With r2SCAN+rVV10, we obtain for the band of the C-H stretch of CH bonded to two C and W (the highest in wavenumber of 3 such; 2 modes per cell) at the reacting site after the step aniline → NHPh* + H* (aniline dissociates at a bond to H) on adsorbate-free W(110) (cell area 1.1 nm²) (remark: not checked against measurements; the product may have lower forms) an out-of-plane IR intensity per cell of 0.7 km/mol.